DFT results

crystal, case, theory, d_avg of the bonds involved in the stretching mode [Å]
α-cristobalite SiO2(101) surface with 4.9 single silanol groups per nm², "band of the O-H stretch of weakly hydrogen-bonded OH bonded to Si (the higher in wavenumber of 2 such; 2 modes per cell) at the reacting site before the step O-H* + Hf(NEt2)4 → O-Hf(NEt2)3* + HNEt2, 1.6 nm² supercell", rev-vdW-DF2, 0.976